Calculated properties

compound; case; method; remark; result
methylated amorphous SiO2 (a model of SiOCH), with 2.8 Si-CH3 and 1.4 OH per nm²; "reaction O-H* + AlHMe2 → O-AlMe2* + H2 (AlHMe2 = hydridodimethylaluminium) at a full inhibitor layer of (dimethylamino)trimethylsilane (bound by SiMe3(NMe2) + H* → SiC3H9* + C2H7N; 0.7 per nm²), 1.45 nm² cell, gas at 10 Pa"; transition-state theory on rev-vdW-DF2//r2SCAN+rVV10; "not checked against measurements; one patch of a glass that a learned potential made; the slab may have a lower form; with estimated vibrations"; "Arrhenius activation energy of the reaction from the adsorbed state (250 °C) 1.19 eV; log10 of the rate constant of the reaction from the adsorbed state in s⁻¹ (250 °C) 1.8; log10 of the reverse rate constant in s⁻¹ (250 °C) -3.9; log10 of the reaction probability per collision (250 °C) -10.3"
pristine (100) surface of TiN; "reaction C2H3O2* + H2 → AcOH + H* at a full inhibitor layer of acetic acid (bound by AcOH → C2H3O2* + ½ H2; 5.6 per nm²), cell footprint 1.78 nm², gas pressure set to 10 Pa"; transition-state theory on optB88-vdW//r2SCAN+rVV10; "r2SCAN+rVV10 missed its lab check on layers' densities and losses; a lower path may exist; the saddle may be that of another motion; the top comes before the co-reactant splits"; "Arrhenius activation energy of the reaction from the adsorbed state (250 °C) 1.25 eV; log10 of the rate constant of the reaction from the adsorbed state in s⁻¹ (250 °C) -0.1; log10 of the reaction probability per collision (250 °C) -26.2"
amorphous HfO2 with 6.7 OH/nm²; "reaction O-H* + ZrCl4 → O-ZrCl3* + HCl at a full inhibitor layer of butanethiol (bound by BuSH + OH* → C4H9S* + H2O; 3.3 per nm²), cell footprint 1.19 nm², gas pressure set to 10 Pa"; transition-state theory on HSE06-D3(BJ)//r2SCAN+rVV10; "not checked against measurements; from a constrained structure, not a true saddle; one patch of a glass that a learned potential made; with estimated vibrations"; "Arrhenius activation energy of the reaction from the adsorbed state (250 °C) 0.82 eV; log10 of the rate constant of the reaction from the adsorbed state in s⁻¹ (250 °C) 5.1; log10 of the reaction probability per collision (250 °C) 0.0"